DFT results

Compound  Symmetry  Method  Result
Ni4 Rh1 Y1  Cmmm, orthorhombic  r²SCAN  volume 13.9 Å3/atom
VMo7  R-3m  r²SCAN  avg. Bader vol. (V) 11.0 Å3; avg. Bader vol. (Mo) 15.9 Å3
Co1 Mn1 P2 Sr1  I-4m2, tetragonal  r²SCAN+SOC  spin part of the magnetisation 0.25 T
Am1 Mo1 O4  C2/c, monoclinic  r²SCAN+U  magnetic moment at the Am site 5.47 μB; magnetic moment at the Mo site 0.55 μB
Ag1 Bi1 In1  Immm, orthorhombic  r²SCAN+rVV10  bulk resistivity times mean free path along the axis where the product is largest 15.7 ×10⁻¹⁶ Ω m²
Ac2SeO6  Fm-3m  r²SCAN+SOC  magnitude of the valence-band spin splitting 0.00 meV; VB spin-splitting coefficient α 0.00 eV Å; SOC-induced conduction-band spin splitting 0.00 meV; conduction-band spin-splitting constant α 0.00 eV Å
LiPdF6  R-3  r²SCAN  magnetization M 0.12 μ_B/atom
LaYNi2  Pmc21  r²SCAN  L* value 79; CIELAB a* 0.00; b* 0.00; chroma C* 0.00